{"formula": "chalcopyrite ZnSiAs₂", "case": "Ni incorporated on the Zn sublattice, 1 in 8", "xc": "vdW-DF", "remark": "doubtful: it includes the strain energy of another functional's geometry", "ΔE_sub [eV]": 1.39}
{"formula": "In2Ga3P4Sb", "sg": "Cm", "case": "Si substituting for P (site 4 of 4), 1 in 12", "xc": "PET-OMat-S (machine-learned potential)", "ΔE_sub [eV]": 0.98}
{"formula": "Ca2RhIn3", "sg": "R-3m", "case": "Zr substituting for Ca, 1 in 8", "xc": "vdW-DF-C09", "remark": "doubtful: it includes the strain energy of another functional's geometry", "ΔE_sub [eV]": 0.97}
{"formula": "ordered Ge₀.₆Si₀.₄", "sg": "C2/c", "case": "Ga incorporated on the Ge sublattice (site 1 of 3), 1 in 18", "xc": "MACE-MPA-0 (machine-learned potential)", "ΔE_sub [eV]": 0.20}
{"formula": "Ca₂Au₃InGa₄", "sg": "P4̄m2", "case": "Al incorporated on the In sublattice, 1 in 4", "xc": "DFT-PBEsol", "ΔE_sub [eV]": -0.27}
{"formula": "Hf₃FePt₁₂", "sg": "P4/mmm", "case": "Ta incorporated on the Hf sublattice (site 1 of 2), 1 in 6", "xc": "MACE-MPA-0 (machine-learned potential)", "ΔE_sub [eV]": 1.94}
{"formula": "La₂C₂N₄O", "sg": "C2/c", "case": "Sr incorporated on the La sublattice, 1 in 8", "xc": "r²SCAN+SOC", "ΔE_sub [eV]": 3.25}
{"formula": "HfNbTe₄", "sg": "P3̄m1", "case": "Bi incorporated on the Nb sublattice, 1 in 4", "xc": "rVV10", "ΔE_sub [eV]": 1.33}